First-principles data

Na2AgNpSe4 (P2/m); HSE06 hybrid DFT; theoretical bandgap E_g for a single spin orientation: 2.75 eV
Ca2Sn2Bi (P4/mbm); r²SCAN+rVV10; Ca 3d partial density of states at the Fermi level per eV per Ca atom: 0.16; Sn 5s partial density of states at the Fermi level per eV per Sn atom: 0.019; Sn 5p partial density of states at the Fermi level per eV per Sn atom: 0.26; Bi 6s partial density of states at the Fermi level per eV per Bi atom: 0.035; Bi 6p partial density of states at the Fermi level per eV per Bi atom: 0.20
tetragonal RuPd₂Pt (P4mm, tetragonal); r2SCAN meta-GGA; imaginary part of the interband dielectric function at 3 eV: 13; imaginary part of the interband dielectric function at 5 eV: 4.6
orthorhombic Sc₅CoIn₂ (Pbam, orthorhombic); r2SCAN meta-GGA; ΔE_f: -0.4 eV per atom
rhombohedral RbKLiAs (R3m, rhombohedral); HSE06 hybrid DFT; theoretical energy gap: 0.8 eV
orthorhombic La₂Pt₉In (Cmmm, orthorhombic); r2SCAN meta-GGA; ΔE_f: -0.9 eV per atom
orthorhombic Hf₂Rh₅P (Pbam, orthorhombic); r2SCAN meta-GGA; Hf 5d orbital occupancy per atom: 2.8; barycentre of the filled part of the Hf 5d band referenced to the Fermi energy: -3.62 eV; Rh 4d orbital occupancy per atom: 8.3; barycentre of the filled part of the Rh 4d band referenced to the Fermi energy: -3.03 eV; P 3p orbital occupancy per atom: 3.4; barycentre of the filled part of the P 3p band referenced to the Fermi energy: -5.48 eV
orthorhombic LaYIn₄ (Imm2, orthorhombic); r2SCAN meta-GGA; spontaneous magnetization: 0.036 T; DOS spin polarization at E_F: -9 %